DFT results

MACE-MPA-0 (machine-learned potential) run on CoAuTl2Al2 [R-3m] finished: Voigt–Reuss–Hill shear modulus = 23.21 GPa, Hill-averaged Young's modulus = 59.15 GPa, elastic tensor component C11 = 85.97 GPa, elastic tensor component C12 = 21.75 GPa, elastic tensor component C13 = 28.65 GPa, elastic tensor component C33 = 64.79 GPa
PET-OMAD-S (machine-learned potential) run on ScBi [Fm-3m], same cell size and shape as ScSb finished: Voigt–Reuss–Hill shear modulus = 40.28 GPa, Hill-averaged Young's modulus = 104.0 GPa, elastic tensor component C11 = 201.7 GPa, elastic tensor component C12 = 23.13 GPa, elastic tensor component C44 = 22.09 GPa, ν_VRH = 0.290